Simulation summary

monoclinic hafnium(IV) oxide [P2_1/c], Mg substituting for Hf (Mg_Hf), net spin moment: 1 μB for charge -1, 0 μB for charge -2 | HSE06 (remark: one charge is never the lowest (negative U)) | transition level above valence band (-1/-2): 1.05 eV | transition level below conduction band (-1/-2): 4.67 eV